## Rh₃Pt [I4/mmm], neutral vacancy on the rhodium sublattice (site 1 of 2), 32-atom supercell, Pt-rich conditions
HSE results
remark: doubtful: it includes the strain energy of another functional's geometry
formation energy: 1.87 eV

## TiMn₁₂ [C2/m], neutral vacancy on the manganese sublattice (14-fold site), 26-atom supercell, Ti-rich conditions
DFT-LDA results
remark: doubtful: it includes the strain energy of another functional's geometry
formation energy: 3.08 eV

## W4Mo3 [C2/m], neutral W vacancy (site 1 of 2), 28-atom cell, Mo-rich
TM results
remark: doubtful: it includes the strain energy of another functional's geometry
formation energy: 3.92 eV

## PbGeP2O8 [C2/c], neutral Pb-on-P antisite, 48-atom cell, from the pure elements
GGA-PBEsol results
formation energy: 8.95 eV

## cubic lanthanum(III) oxide [Ia3̄], neutral vacancy on the lanthanum sublattice (site 1 of 2), 40-atom supercell, La-rich conditions
r²SCAN results
formation energy: 14.11 eV

## In₅GaSb₆ [P2], neutral vacancy on the antimony sublattice (next to 1 Ga and 3 In), 24-atom supercell, elemental reference states
PET-MAD-S 1.6 (machine-learned potential) results
formation energy: 2.45 eV

## Ta₆W₅Ru [Immm], neutral vacancy on the tungsten sublattice (site 1 of 3), 24-atom supercell, elemental reference states
DFT-LDA results
remark: doubtful: it includes the strain energy of another functional's geometry
formation energy: 3.51 eV

## Ti₅Ga₂Sn [Fmmm], neutral vacancy on the tin sublattice, 32-atom supercell, elemental reference states
r²SCAN results
remark: doubtful: it includes the strain energy of another functional's geometry
formation energy: 3.54 eV